First-principles data

| Formula | Symmetry | Case | Functional | Result |
|---|---|---|---|---|
| LuInO3 | Pnma | (001) surface, 10.8 Å film | vdW-DF2 | conduction band minimum below the vacuum level 4.68 eV |
| TaMo₂B₂ | P4/mbm, no. 127 | (100) surface, 6.1 Å thick film | DFT (r2SCAN) | surface formation energy 3.09 J m-2 |
| Ta₃Mo₂Rh | Cmmm, no. 65 | (010) surface, 13.4 Å thick film | r2SCAN+SOC | work function φ 4.81 eV |
| TiMnRh2 | P4/mmm | - | SevenNet-l3i5 (machine-learned potential) | lowest optical phonon frequency at Γ (imaginary shown as negative) 73.41 cm-1 |